Simulation summary

InGaZnO₄ with an amorphous structure, O atom (bonded to 2 In and 1 Ga; 2.71 Å from the defect) at an O vacancy holding two H (charge 0; as two H on metals; the missing O was bonded to 2 Ga and 1 Zn; nearest metals Ga at 1.7 Å, Ga at 1.9 Å, Zn at 2.0 Å, Zn at 3.8 Å and In at 3.9 Å) / r²SCAN (remark: such values missed their lab check; a learned potential made the glass) / C_Q(¹⁷O) 4.16 MHz / electric field gradient asymmetry parameter 0.32